Simulation summary

compound	symmetry	system	functional	remark	result
HfZrIr6	P4/mmm	V substituting for Zr, 1 in 4	DFT-PBEsol	-	electronic DOS in a window of about ±0.4 eV centered on the Fermi energy 0.688 states/eV per atom
Pt<sub>2</sub>Pd<sub>4</sub>GeSi<sub>2</sub>	#1	neutral Ge antisite on the Si site (site 2 of 2), 27 atoms/cell	DFT-HSE06	-	electronic DOS in a window of about ±0.4 eV centered on the Fermi energy 0.167 states/eV per atom
VW<sub>3</sub>CN<sub>3</sub>	#156	neutral vacant W site (site 1 of 3), 32 atoms/cell	SOGGA	-	electronic DOS in a window of about ±0.4 eV centered on the Fermi energy 0.403 states/eV per atom
Co3Ga3Ge	R-3m	neutral Ga vacancy, 28-atom cell	DFT-r2SCAN	-	electronic DOS in a window of about ±0.4 eV centered on the Fermi energy 0.425 states/eV per atom; spin polarisation of the electronic states near the Fermi level 15.00 %; total spin moment m<sub>s</sub> of the cell 5.558 μ_B; highest spin magnetic moment among all atomic sites 0.550 μ_B
ScTe3	P21/m	-	DFT (LDA)	doubtful	electronic DOS in a window of about ±0.4 eV centered on the Fermi energy 0.280 states/eV per atom
Ru2CoAl3	I4/mmm	-	DFT-PBEsol	-	electronic DOS in a window of about ±0.4 eV centered on the Fermi energy 0.714 states/eV per atom; polycrystalline shear modulus in the Voigt-Reuss-Hill approximation 118.4 GPa; VRH-averaged elastic modulus E 298.9 GPa; single-crystal elastic constant C11 377.1 GPa; single-crystal elastic constant C12 106.8 GPa; single-crystal elastic constant C13 142.8 GPa
Mg14InBi	P-6m2	neutral He interstitial, 48-atom cell	DFT-PBEsol	-	electronic DOS in a window of about ±0.4 eV centered on the Fermi energy 0.415 states/eV per atom
Ca<sub>2</sub>MgPd<sub>4</sub>Sb<sub>3</sub>	#115	neutral Mg antisite on the Pd site (site 2 of 3), 30 atoms/cell	GAM	-	electronic DOS in a window of about ±0.4 eV centered on the Fermi energy 0.435 states/eV per atom
V<sub>3</sub>Mn<sub>2</sub>ReCo<sub>3</sub>Pt<sub>3</sub>	#2	-	DFT-r2SCAN	doubtful	electronic DOS in a window of about ±0.4 eV centered on the Fermi energy 0.706 states/eV per atom; spin polarisation of the electronic states near the Fermi level -37.90 %; polycrystalline shear modulus in the Voigt-Reuss-Hill approximation 106.8 GPa; VRH-averaged elastic modulus E 268.1 GPa; highest spin magnetic moment among all atomic sites 3.554 μ_B; energy of mixing ΔE<sub>mix</sub> (reference states: VMnCoPt and VReCoPt, both in space group Pmmm) 1.556 meV/atom
A15 V<sub>3</sub>Pt	-	-	SG4	-	electronic DOS in a window of about ±0.4 eV centered on the Fermi energy 1.229 states/eV per atom
Ba2Pd3As3	Immm	neutral As vacancy (3-fold site), 32-atom cell	GAM	-	electronic DOS in a window of about ±0.4 eV centered on the Fermi energy 0.372 states/eV per atom
fcc Rh	-	-	DFT-PBEsol	-	electronic DOS in a window of about ±0.4 eV centered on the Fermi energy 1.371 states/eV per atom
HfPtAl	#190	neutral vacant Pt site (10-fold site), 36 atoms/cell	r2SCAN+D3(BJ)-ATM	-	electronic DOS in a window of about ±0.4 eV centered on the Fermi energy 0.392 states/eV per atom
Fe<sub>14</sub>CoPt	#221	neutral vacant Fe site (site 1 of 3), 32 atoms/cell	GAM	-	electronic DOS in a window of about ±0.4 eV centered on the Fermi energy 0.718 states/eV per atom; spin polarisation of the electronic states near the Fermi level -63.74 %; total spin moment m<sub>s</sub> of the cell 78.98 μ_B; highest spin magnetic moment among all atomic sites 2.898 μ_B
Y<sub>2</sub>IrPd<sub>3</sub>Ga<sub>4</sub>	#115	-	TM	-	electronic DOS in a window of about ±0.4 eV centered on the Fermi energy 0.551 states/eV per atom
D022 TaAl<sub>3</sub>	-	Re replacing Al (site 1 of 2), 1 of 27 replaced	vdW-DF3-opt1	-	electronic DOS in a window of about ±0.4 eV centered on the Fermi energy 0.317 states/eV per atom
La<sub>2</sub>Au<sub>3</sub>AgAl<sub>4</sub>	#115	-	GAM	-	electronic DOS in a window of about ±0.4 eV centered on the Fermi energy 0.621 states/eV per atom
Sc<sub>2</sub>Pt<sub>4</sub>AlGe	#38	neutral Al antisite on the Pt site (next to 2 Al, 1 Ge, 4 Pt and 4 Sc), 24 atoms/cell	rSCAN	-	electronic DOS in a window of about ±0.4 eV centered on the Fermi energy 0.320 states/eV per atom
CoPd<sub>5</sub>As	#123	neutral As self-interstitial, 28 atoms/cell	DFT-r2SCAN	-	electronic DOS in a window of about ±0.4 eV centered on the Fermi energy 0.449 states/eV per atom; spin polarisation of the electronic states near the Fermi level 5.88 %; total spin moment m<sub>s</sub> of the cell 1 μ_B; highest spin magnetic moment among all atomic sites 2.432 μ_B
FeCoSi	#62	Ga replacing Si, 25% Ga-doped	HISS	-	electronic DOS in a window of about ±0.4 eV centered on the Fermi energy 0.158 states/eV per atom; spin polarisation of the electronic states near the Fermi level 18.67 %; total spin moment m<sub>s</sub> of the cell 17.49 μ_B; highest spin magnetic moment among all atomic sites 3.157 μ_B
HfNbCuSi2	C2/m	-	DFT-r2SCAN	-	electronic DOS in a window of about ±0.4 eV centered on the Fermi energy 0.256 states/eV per atom
Nb5BGe3	P63/mcm	neutral Nb vacancy (17-fold site), 36-atom cell	AM05	-	electronic DOS in a window of about ±0.4 eV centered on the Fermi energy 0.472 states/eV per atom
Zr<sub>3</sub>Ge<sub>2</sub>	#127	Hf replacing Zr (6-fold site), 16.7% Hf-doped	r2SCAN+SOC	-	electronic DOS in a window of about ±0.4 eV centered on the Fermi energy 0.672 states/eV per atom
Zr<sub>5</sub>MnSb<sub>2</sub>	#140	-	DFT-r2SCAN	-	electronic DOS in a window of about ±0.4 eV centered on the Fermi energy 0.801 states/eV per atom; spin polarisation of the electronic states near the Fermi level 27.41 %; highest spin magnetic moment among all atomic sites 3.149 μ_B